Computed values

MS0 run on potassium magnesium antimonide (KMg4Sb3) in P4/mmm finished: volume = 30.9 Å³ per atom
DFT-r2SCAN run on sodium lithium silver carbide (Na2LiAg3C6) in R32 finished: volume = 19.7 Å³ per atom